DFT-PBEsol run on BaAuInAs2 (No. 156) finished: lowest zone-centre optic mode frequency (negative when imaginary) = 38.83 cm-1
PET-OMat-S (machine-learned potential) run on Cs3Ti2CrF12 (Amm2) finished: lowest zone-centre optic mode frequency (negative when imaginary) = 31.28 cm-1
CHGNet 0.3.0 (machine-learned potential) run on BaPd2Sb2 (No. 123), +2% (001) biaxial strain, out-of-plane dimension fixed finished: lowest zone-centre optic mode frequency (negative when imaginary) = -25.30 cm-1
PET-OMat-S (machine-learned potential) run on In7N2P3As2 (No. 44) finished: lowest zone-centre optic mode frequency (negative when imaginary) = 35.51 cm-1
PET-OMat-S (machine-learned potential) run on SrTiNi2Sb2 (No. 160) finished: lowest zone-centre optic mode frequency (negative when imaginary) = 74.23 cm-1
non-SCC DFTB (tight binding) run on alpha-cristobalite silicon dioxide, +1% strain applied along the [001] axis finished: lowest zone-centre optic mode frequency (negative when imaginary) = 26.71 cm-1
DFT (LDA) run on Ta4GeC3 (No. 215), +1% strain applied along the [001] axis finished: lowest zone-centre optic mode frequency (negative when imaginary) = 96.32 cm-1
DFT-PBEsol run on anatase titania, (100)-plane biaxial strain: -1% finished: lowest zone-centre optic mode frequency (negative when imaginary) = 126.1 cm-1
SevenNet-0 (machine-learned potential) run on In4P3As (No. 8) finished: lowest zone-centre optic mode frequency (negative when imaginary) = 58.25 cm-1
PET-MAD-S 1.6 (machine-learned potential) run on LaPt2GeSi (Pmm2) finished: lowest zone-centre optic mode frequency (negative when imaginary) = 49.02 cm-1
DFT-r2SCAN run on BN, sheet, -1.2% uniaxial strain along a shortest lattice vector finished: lowest zone-centre optic mode frequency (negative when imaginary) = 826.5 cm-1
DFT-PBE run on Li3Cl2Br (No. 187) finished: lowest zone-centre optic mode frequency (negative when imaginary) = 15.77 cm-1, average ε∞ = 3.098
GFN1-xTB (tight binding) run on Ge5C3 (No. 215) finished: lowest zone-centre optic mode frequency (negative when imaginary) = 113.0 cm-1
MACE-MPA-0+D3(BJ) (machine-learned potential) run on CdZnGeO4 (Pmma) finished: lowest zone-centre optic mode frequency (negative when imaginary) = 23.21 cm-1
DFT-PBEsol run on GeBi2Te4, ultrathin sheet finished: lowest zone-centre optic mode frequency (negative when imaginary) = 31.50 cm-1
DFT (LDA) run on tantala (Ta2O5) (No. 65), Cmmm starting structure finished: lowest zone-centre optic mode frequency (negative when imaginary) = 23.80 cm-1, average ε∞ = 5.511 [measured: Ta2O5 (phase not stated): electronic permittivity = 4.8]